bare β-Si3N4(0001), C atom (in C10H29N5Ta; bonded to 3 H and N; C-N 1.51 Å; one of 2 alike) of reacted Ta(NMe2)5 (split into C8H23N4Ta (on N and Si), H (on N) and C2H6N (on Si)), coverage 0.67 per nm² by PBEsol ΔSCF on r²SCAN+rVV10 geometries (remark: not checked against measurements; the surface is metastable, as it has a lower form; other products may be lower) -> core-level C 1s binding-energy shift (relative to C bonded to 3 H and N in gaseous Ta(NMe2)5) -0.30 eV